Simulation summary

crystal, space group, case, theory, harmonic frequency calculated in the 64-atom host supercell with one k-point [1/cm]
diamond cubic Si, Fd-3m, "S on Si's site next to interstitial N, charge +1, Cs symmetry, local vibrational mode: the 3rd highest of 3, mostly of atoms other than the defect's N and S", RPBE at r2SCAN's lattice, 586